Calculated properties

* ordered AlSb0.5As0.5 in No. 115, 2/2 superlattice: DFT-PBEsol bulk modulus 62 GPa
* AlMgAg4Sc2 in No. 129, 2/2 superlattice: PET-OMAD-S (machine-learned potential) bulk modulus 86 GPa
* Al3AsSb2 in No. 156: PET-OMat-S (machine-learned potential) bulk modulus 53 GPa
* PdNiTe2Se2 in P2/m, 1 + 1 superlattice: DFT-PBE bulk modulus 48 GPa
* Ni2Fe in No. 187: PET-OMat-S (machine-learned potential) bulk modulus 164 GPa
* Zn2Cd4Se3S3 in No. 7, 2/2 superlattice: PET-OMAD-S (machine-learned potential) bulk modulus 58 GPa
* LaAg2 in P6/mmm: PET-OMat-S (machine-learned potential) bulk modulus 50 GPa
* Ni2PdPt3CoFe in No. 25, 1/1 superlattice: SevenNet-0 (machine-learned potential) bulk modulus 193 GPa
* Pd2SiGe in Pmc21, 1 + 1 superlattice: PET-OMAD-S (machine-learned potential) bulk modulus 147 GPa
* PtPdZr2Si4 in No. 6, 1/1 superlattice: PET-OMAD-S (machine-learned potential) bulk modulus 156 GPa
* Zn2HgCdTe4 in No. 156, 1/1 superlattice: MACE-MPA-0 (machine-learned potential) bulk modulus 39 GPa
* CsCl-type KCl: DFT (LDA) bulk modulus 29 GPa; vs experiment: bulk modulus = 22.2 GPa (CsCl structure, high-pressure phase, equation-of-state fit extrapolated to zero pressure, high-pressure X-ray diffraction)
* ReW3 in No. 131: MACE-MPA-0 (machine-learned potential) bulk modulus 327 GPa
* 1T-HfSe2 in No. 164: DFT (LDA) bulk modulus 36 GPa
* Al4Cu2NiCo in No. 123, 1/1 superlattice: PET-OMat-S (machine-learned potential) bulk modulus 138 GPa
* Hg2Zn2TeSSe2 in R3m, 1 + 1 superlattice: SevenNet-l3i5 (machine-learned potential) bulk modulus 45 GPa
* BiInCuPd in No. 156: PET-MAD-S 1.6 (machine-learned potential) bulk modulus 84 GPa
* PbCdCs2F6 in No. 166, 2/2 superlattice: PET-MAD-S 1.6 (machine-learned potential) bulk modulus 51 GPa
* TlScSeS in No. 11, 2/2 superlattice: PET-OMat-S (machine-learned potential) bulk modulus 45 GPa
* CoNiAg2Cu4 in P4/mmm, 1 + 1 superlattice: EAM (force field) (remark: not the ground state) bulk modulus 118 GPa
* 1T-HfS2: PET-OMAD-S+D3(BJ) (machine-learned potential) bulk modulus 49 GPa; vs experiment: bulk modulus = 31.9 GPa
* WSiGe in No. 59, 2/2 superlattice: SevenNet-0 (machine-learned potential) bulk modulus 176 GPa
* Co2HfGe in No. 123: MACE-MPA-0 (machine-learned potential) bulk modulus 146 GPa
* Y2Ca2RbCsTe6 in No. 38, 1/1 superlattice: MACE-MPA-0 (machine-learned potential) bulk modulus 16 GPa
* YSc2N3 in P-3m1: PET-OMAD-S (machine-learned potential) bulk modulus 187 GPa
* GaAlInScO6 in No. 146, 1/1 superlattice: MACE-MPA-0 (machine-learned potential) bulk modulus 164 GPa
* GaInAlP3 in No. 6, 1/1 superlattice: MACE-MPA-0 (machine-learned potential) bulk modulus 83 GPa
* TaSiC2 in I-42d: PET-OMAD-S (machine-learned potential) bulk modulus 210 GPa
* Sn4S4SeTe3 in Cm: SevenNet-0 (machine-learned potential) bulk modulus 25 GPa
* ordered BeI0.5Br1.5 in No. 8: PET-OMat-S+D3(BJ) (machine-learned potential) bulk modulus 10 GPa
* ordered AlAs0.5P0.5 in No. 160, 2/2 superlattice: SevenNet-0 (machine-learned potential) bulk modulus 79 GPa
* In6PNAs4 in Pmm2, 1 + 1 superlattice: SevenNet-l3i5 (machine-learned potential) bulk modulus 52 GPa